1. cubic Y2O3 (Ia-3), Cu(Y), charge +1, spin 1/2, on the Y site with 6 O at a mean 2.28 Å, about C1 symmetry: HSE06 combined contribution of all copper atoms to the net spin magnetisation 0.00 electrons, combined contribution of all oxygen atoms to the net spin magnetisation 1.03 electrons, combined contribution of all yttrium atoms to the net spin magnetisation -0.03 electrons
2. alpha-quartz SiO2 (P3221), Hf on Si's site next to interstitial Cu, charge +2, spin 1/2, about C1 symmetry: DD-PBE0 on HSE06 geometries combined contribution of all copper atoms to the net spin magnetisation 0.85 electrons, combined contribution of all hafnium atoms to the net spin magnetisation 0.00 electrons, combined contribution of all oxygen atoms to the net spin magnetisation 0.15 electrons, combined contribution of all silicon atoms to the net spin magnetisation 0.00 electrons